Calculated properties

crystal & space group & method & calculated band gap [eV] & measured \\
\hline
sodium orthoantimonate & P2/c, monoclinic & r2SCAN+rVV10 & 3.1 & - \\
RaCoAl$_{4}$ & Pmma, orthorhombic & r2SCAN meta-GGA & 0.0 & - \\
Mg$_{3}$In$_{2}$Cl$_{8}$ & P6$_{3}$mc, hexagonal & HSE06 hybrid DFT & 4.3 & - \\
LiAl5O2N4 & Pmc21 & HSE06 hybrid DFT & 5.5 & - \\
Zr5Al13Ge2 & I-4 & r2SCAN meta-GGA & 0.0 & - \\
Ti$_{2}$Ta$_{3}$Ni$_{13}$Te$_{2}$ & P-4m2, tetragonal & r2SCAN meta-GGA & 0.0 & - \\
AgZnF7 & Imma & HSE06 hybrid DFT & 1.5 & - \\
gamma-indium(III) selenide & - & HSE06 hybrid DFT & 1.9 & band gap = 1.81 eV (γ) \\
Ba$_{2}$Ru$_{2}$Cu$_{4}$As$_{3}$P$_{2}$ & I4/mmm, tetragonal & r2SCAN meta-GGA & 0.0 & - \\
Mg$_{11}$Al$_{6}$Ti$_{6}$O$_{32}$ & C2/m, monoclinic & HSE06 hybrid DFT & 5.1 & - \\
Lu5ScAl6O18 & Pmc21 & r2SCAN meta-GGA & 5.0 & - \\
PbMgF$_{6}$ & R-3, rhombohedral & HSE06 hybrid DFT & 5.4 & - \\
NiTi$_{7}$O$_{16}$ & P2$_{1}$/m, monoclinic & HSE06 hybrid DFT & 2.5 & - \\
MgAl$_{2}$Se$_{4}$ & R-3m, rhombohedral & HSE06 hybrid DFT & 2.1 & - \\
chalcopyrite copper gallium diselenide & I-42d, tetragonal & r2SCAN meta-GGA & 0.6 & band gap = 1.7 eV (chalcopyrite, direct) \\
Ge$_{3}$TeSe$_{2}$ & Pnma, orthorhombic & HSE06 hybrid DFT & 1.0 & - \\